a 5-atom Cu cluster on Si(100)-(2×1), with one NH2 and one H on each dimer, and every NH2 on the same side of the row, lowest form found, unreacted with the surface
functional: r²SCAN+rVV10
remark: this method missed its lab check; may include a change of the surface itself; an atom lies within the surface; rests on an intact structure that is metastable against reacting with the surface
energy per atom above the bulk-metal reference: 1.15 eV
per-atom atomisation energy of the adsorbed cluster into gas-phase atoms, leaving the clean slab: 2.99 eV
dissociation energy into adsorbed 3-atom and 2-atom clusters: 0.93 eV

a 2-atom Cu cluster on α-cristobalite SiO2(101) with 2.4 OSiMe3 and 2.4 OH per nm², lowest form found, unreacted with the surface
functional: rev-vdW-DF2
remark: the same calculation in r2SCAN+rVV10 missed its lab check; may include a change of the surface itself; an atom lies within the surface
energy per atom above the bulk-metal reference: 1.92 eV
per-atom atomisation energy of the adsorbed cluster into gas-phase atoms, leaving the clean slab: 1.67 eV